Calculated properties

Formula & Symmetry & Method & Result \\
\hline
monoclinic Sr$_3$AlSi$_3$ & No. 12 & r2SCAN & reflectance trough wavelength 720 nm; R$_{min}$ at the reflectivity dip 39 % \\
monoclinic Li$_4$Cd & No. 12 & r2SCAN & width of the hyperbolic frequency range 0.00 eV; absorptive part ε$_2$ of the interband dielectric function averaged from 800 to 2500 nm 23 \\
AlSiS & R-3m & r2SCAN+rVV10 & calculated dE_g^dir/d ln V -2.15 eV; incompressibility K 36.6 GPa \\
Fe2CrAl & Fm-3m & r2SCAN & plasma energy 3.45 eV; r.m.s. Fermi speed 3.17 ×10⁵ m/s; λ × ρ$_0$ 14.4 ×10⁻¹⁶ Ω m² \\
cubic SrNiGe & No. 198 & r2SCAN & shortest Ni–Ge bond length 2.30 Å; shortest Sr–Ni bond length 2.99 Å \\
monoclinic Rb$_2$SrCd$_2$Te$_4$ & No. 12 & r2SCAN+rVV10 & hull distance 0.0 meV atom⁻¹; energy of cohesion 2.97 eV/atom; ρ 4.94 g/cm³; formation energy with SOC -1.151 eV/atom \\
monoclinic Y$_6$Bi$_5$Sb & No. 12 & HSE06 & calculated band gap 0.0 eV \\
tetragonal Sc$_2$Rh$_5$InSi$_2$ & No. 127 & r2SCAN & abs(C$_Q$) for In 40.9 MHz; highest NQR transition frequency for In 6.81 MHz; EFG V$_{zz}$ (Si) -2.11 ×10²¹ V/m²; electric field gradient asymmetry η at the silicon nucleus 0.39 \\
triclinic C$_{14}$H$_{14}$AgClN$_4$O$_4$ & No. 2 & r2SCAN+rVV10 & 2p-projected electron count per N site in the occupied bands 3.3; mean energy of the filled nitrogen 2p states measured from the valence band edge -5.32 eV; 1s-projected electron count per H site in the occupied bands 0.7; mean energy of the filled hydrogen 1s states measured from the valence band edge -6.40 eV; 3p-projected electron count per Cl site in the occupied bands 1.4; mean energy of the filled chlorine 3p states measured from the valence band edge -8.52 eV \\
tetragonal Li$_4$Mg$_2$HgGa & No. 115 & r2SCAN & density of states at the Fermi level with spin-orbit coupling 0.29 per eV per atom \\
rhombohedral Y$_3$In$_4$ & No. 148 & r2SCAN & width of the hyperbolic frequency range 0.00 eV; absorptive part ε$_2$ of the interband dielectric function averaged from 800 to 2500 nm 42 \\
tetragonal SrIrPtAl$_2$ & No. 129 & r2SCAN & real part of the dielectric function at 633 nm -6.4; imaginary part of the relative permittivity at 633 nm 22 \\
tetragonal MnPd$_3$Al$_2$ & No. 123 & r2SCAN & EFG V$_{zz}$ (Mn) -1.28 ×10²¹ V/m²; electric field gradient asymmetry η at the manganese nucleus 0.00; abs(C$_Q$) for Mn 10.2 MHz; highest NQR transition frequency for Mn 3.05 MHz; EFG V$_{zz}$ (Al) -0.01 ×10²¹ V/m² \\
monoclinic CaFeSi$_2$O$_6$ & No. 15 & r2SCAN+U & largest on-site spin moment (sphere-integrated) 3.48 Bohr magnetons \\
Ba3Pd3In8 & Immm & r2SCAN & average volume per atom 27 Å3/atom \\
monoclinic PbMgCo$_2$F$_8$ & No. 10 & r2SCAN+U shifted to the HSE06 gap & real part of the refractive index at 589 nm with the electric field 23° off the a axis 1.59; n(589 nm) at 21° from c 1.60; RI at 589 nm (along b) 1.62 \\
monoclinic BaIn$_2$ZrCl$_8$ & No. 10 & r2SCAN+rVV10 & DOS effective mass m*$_{DOS}$ (holes) 1.3 m0; VB effective density of states at 300 K 3.5e+19 cm^-3; VB1–VB2 splitting 0.37 eV \\
CsMgPuS3 & Cmcm & r2SCAN+rVV10 & electron m* (∥ c) 6.0 m0 \\
Li4Tb3ErTe8 & R-3m & r2SCAN+rVV10 & shortest Li–Te bond length 3.02 Å; shortest Er–Te bond length 3.05 Å; shortest Tb–Te bond length 3.07 Å \\
tetragonal Sr$_2$InSn & No. 123 & r2SCAN & reflectance trough wavelength 490 nm; R$_{min}$ at the reflectivity dip 44 % \\
monoclinic K$_3$Pu$_2$ZrSe$_6$ & No. 12 & r2SCAN+rVV10 & resistivity–mean free path product along the worst axis 497 ×10⁻¹⁶ Ω m²; transport spin polarization 100 % \\
tetragonal Cs$_2$RbTl$_2$Br$_7$ & No. 139 & r2SCAN+rVV10 & ΔH$_f$ -1.4 eV/atom \\
rhombohedral Y$_3$PdZn$_8$ & No. 160 & r2SCAN & volume-normalised absorption cross-section of a small spherical particle in water over 400–700 nm 18 μm²/μm³; volume-normalised absorption cross-section of a small spherical particle in water over 700–1350 nm 4.7 μm²/μm³ \\
monoclinic RhPt$_4$In & No. 12 & r2SCAN & Im ε$_{inter}$ at ħω = 0.5 eV 114; Im ε$_{inter}$ at ħω = 0.75 eV 86; Im ε$_{inter}$ at ħω = 1 eV 63; Im ε$_{inter}$ at ħω = 1.25 eV 52; Im ε$_{inter}$ at ħω = 1.5 eV 38; Im ε$_{inter}$ at ħω = 2 eV 24 \\